Calculated properties

Q: What does optB88-vdW//rev-vdW-DF2 give for Ni(CO)3(a) → Ni(CO)2(a) + CO(a), NiAl(110), Al/Ni termination (remark: this method puts whole depositions too far uphill)?
A: The ΔE_r (each adsorbed species calculated separately) is -0.04 eV.

Task: estimate the HSE06-D3(BJ)//r²SCAN+rVV10 result for the etch step (*N)SiF3 + HF(g) + HF(g) → *NH + HF(g) + SiF4(g) (HF breaking the last Si-N back bond, with a second HF as the proton's relay; once the site has reacted with 2 HF) on amorphous Si3N4 with F and NH surface densities of 4.3 and 4.3 nm⁻², respectively (at the Si that starts bonded to F at 1.57, F at 1.57, F at 1.58 and N at 1.68 Å, whose 1.68 Å bond breaks, 1.16 nm² cell) (remark: not checked against measurements; its edge-sharing tetrahedra may be unusually reactive; one patch of a glass that a learned potential made; one site of one small amorphous model; the reference surface relaxed to a lower form; the surface is metastable, as it has a lower form).
Answer: ΔE_rxn with reactants and products at infinite separation -0.27 eV, reaction energy before product desorption (relative to isolated reactants) -0.96 eV and energy change on desorption of both gaseous product molecules 0.68 eV

Task: estimate the r²SCAN+rVV10//rev-vdW-DF2 result for the reaction SiH3N(C(CH3)(NCH(CH3)2))(CH(CH3)2)* → SiH2N(C(CH3)(NCH(CH3)2))(CH(CH3)2)* + H* on Co/Si-terminated CoSi(100) (remark: not checked against measurements; the slab's lower magnetic state isn't used).
Answer: ΔE_r (each adsorbed species calculated separately) -0.13 eV

Task: estimate the optB88-vdW//rev-vdW-DF2 result for the reaction Rh(MeCp)(chd)* → Rh(cyclo[CH2CHCHCHCHCH])(MeCp)* + H* on Rh(211) (chd: 1,3-cyclohexadiene) (remark: this method puts whole depositions too far uphill; a bond is so stretched that an adsorbate may be little more than its pieces).
Answer: ΔE_r (each adsorbed species calculated separately) -2.05 eV

Task: estimate the rev-vdW-DF2 result for the reaction NH2* + O* → NH* + OH* on Co/Si-terminated CoSi2(110) (remark: not checked against measurements).
Answer: ΔE_r (each adsorbed species calculated separately) 0.66 eV

Task: estimate the rev-vdW-DF2//r²SCAN+rVV10 result for the reaction B2H6 → B2H5* + H* (opening one of the surface's Si-Si bonds) on Si(100)-(2×1), with one H on each dimer atom (1.18 nm² cell) (remark: not checked against measurements).
Answer: ΔE, separated reactants → adsorbed products 0.58 eV

Q: What does rev-vdW-DF2 give for SiHOH* → OH* + SiH* on Ru(0001) (remark: not checked against measurements; a bond is so stretched that an adsorbate may be little more than its pieces)?
A: The ΔE_r (each adsorbed species calculated separately) is 0.84 eV.

Q: What does rev-vdW-DF2 give for P2(ads) → 2 P(ads) on Ir(211) (remark: not checked against measurements; a pose with a barely broken bond is lower)?
A: The ΔE_r (each adsorbed species calculated separately) is -1.47 eV.

Q: What does r²SCAN+rVV10//rev-vdW-DF2 give for the reaction I2* → 2 I* on Si-terminated TaSi2(10-12) (remark: not checked against measurements; the surface itself rearranges)?
A: The ΔE_r (each adsorbed species calculated separately) is -2.81 eV.

Q: What does r²SCAN+rVV10 give for the etch step (*O)2HfF2 + HF(g) + H2O(g) → (*O)HfF3 + *OH + H2O(g) (HF breaking the Hf-O back bond, with H2O as the proton's relay; once the site has reacted with 1 HF; Hf in place of the reacting Si atom; the site also has a dative bond to *OH) on α-cristobalite SiO2(101) with 4.9 single silanols per nm² (1.63 nm² cell) (remark: not checked against measurements; other bonds change too)?
A: The ΔE_r for the most favorable site identified (isolated reactants → isolated products) is -0.71 eV.

Task: estimate the optB88-vdW//r²SCAN+rVV10 result for the reaction Si-H* + SiMe3(NMe2) → Si-NMe2* + SiHMe3 (SiMe3(NMe2) = (dimethylamino)trimethylsilane) on Si0.5Ge0.5(100)-(2×1) with the dangling bond of each dimer atom saturated by one H (1.22 nm² cell) (remark: not checked against measurements; one random arrangement of the alloy).
Answer: ΔE, separated reactants → adsorbed products -0.55 eV, reaction energy between isolated reactants and isolated products -0.17 eV and by-product desorption energy 0.38 eV

Task: estimate the PBE0-D3(BJ) on r²SCAN+rVV10 geometries result for the reaction Si-O + NH3 → Si-NH2 + H-O of one molecule with one Si-O bond in OSG (SiCOH) with a Si-CH2-Si to Si-O-Si ratio of 1:3 (Si32C16O48H32 cell) (at one 1.62 Å bond picked for a low transition state, with the attacked Si bonded to 4 O, and the leaving O to 2 Si at an angle of 162° to the bond) (remark: the same calculation in r2SCAN+rVV10 missed its lab check on reaction energies; the glass is a bond-switching model).
Answer: ΔE_r with respect to the isolated gas molecule and the empty glass host (exothermic if < 0) 0.20 eV

Task: estimate the rev-vdW-DF2 result for the reaction RuCl(CO)* → RuCl* + CO* on Ru/Si-terminated CsCl-type RuSi(110) (remark: this method puts whole depositions too far uphill).
Answer: ΔE_r (each adsorbed species calculated separately) 0.25 eV

Q: What does r²SCAN+rVV10//rev-vdW-DF2 give for the reaction Pt(CH3)3(Cp)* → Pt(CH2)(CH3)2(Cp)* + H* on Si-terminated PtSi(011) (axes b < a < c) (remark: this method puts whole depositions too far uphill)?
A: The ΔE_r (each adsorbed species calculated separately) is -2.67 eV.

Q: What does r²SCAN+rVV10//rev-vdW-DF2 give for the reaction NH3* + Br* → NH2* + HBr* on Mo(321) (remark: not checked against measurements)?
A: The ΔE_r (each adsorbed species calculated separately) is 1.52 eV.

Task: estimate the RPBE//r²SCAN+rVV10 result for the reaction pyrrole → C4H4N* + H* (by C-H scission, on the surface's metal atoms) on bare TiN(100) (1.16 nm² cell) (remark: not checked against measurements).
Answer: ΔE, separated reactants → adsorbed products 1.17 eV

Task: estimate the RPBE//rev-vdW-DF2 result for the reaction Al(N(CH3)2)3I* → Al(N(CH3)2)2I* + N(CH3)2* on Al-terminated γ-TiAl(110) (remark: this method puts whole depositions too far uphill).
Answer: ΔE_r (each adsorbed species calculated separately) -0.74 eV

Task: estimate the RPBE//rev-vdW-DF2 result for CH3CH(CH)NCH(a) → CH3CHCH(a) + HCN(a), CoAl(110), Al/Co termination (remark: not checked against measurements).
Answer: ΔE_r (each adsorbed species calculated separately) -0.85 eV

Task: estimate the RPBE//rev-vdW-DF2 result for the reaction SiH3Cl* → SiH3* + Cl* on Mo/Si-terminated tetragonal MoSi2(110) (remark: not checked against measurements).
Answer: ΔE_r (each adsorbed species calculated separately) -0.18 eV

Task: estimate the rev-vdW-DF2//r²SCAN+rVV10 result for the reaction [C4H9O3P]H* + MoCl5 → [C4H9O3P]MoCl4* + HCl at a full inhibitor layer of butylphosphonic acid (bound by BuPO3H2 + OH* → PC4H10O3* + H2O; 5.6 per nm²), less one molecule per cell, on Cu2O(100) with 5.6 bridging OH/nm² (model of native copper oxide) (1.43 nm² cell) (remark: not checked against measurements; the reference layer relaxed to a lower form).
Answer: reaction energy between isolated reactants and isolated products 1.24 eV

Task: estimate the RPBE//rev-vdW-DF2 result for MoBr2* + H* → MoBr* + HBr* on Si-terminated Mo3Si(110) (remark: this method puts whole depositions too far uphill).
Answer: ΔE_r (each adsorbed species calculated separately) 0.93 eV

Q: What does r²SCAN+rVV10//rev-vdW-DF2 give for the reaction Cu(C2H5)* → Cu* + C2H5* on Al-terminated θ-CuAl2(001) (remark: this method puts whole depositions too far uphill; the surface itself rearranges)?
A: The ΔE_r (each adsorbed species calculated separately) is -0.23 eV.

Task: estimate the RPBE//r²SCAN+rVV10 result for the reaction H* + H* → H2(g) (recombinative desorption) at neighbouring atoms of two dimers in one row (Ge-H and Ge-H) on otherwise clean 2×1 surface of fully strained Ge0.875Sn0.125(001) on Ge, in-plane strain −1.9% (2.56 nm² cell) (remark: not checked against measurements; a state with two lone dangling bonds may have a lower, spin-polarized form; one random arrangement of the alloy).
Answer: energy of reaction to the separated products 0.54 eV, reaction energy, final state = products on the surface before desorption 0.57 eV and product desorption energy -0.03 eV

Q: What does r²SCAN+rVV10//rev-vdW-DF2 give for dissociation of adsorbed CH2N into CH2* and N* on Si-terminated Mo5Si3(110) (remark: not checked against measurements)?
A: The ΔE_r (each adsorbed species calculated separately) is -0.26 eV.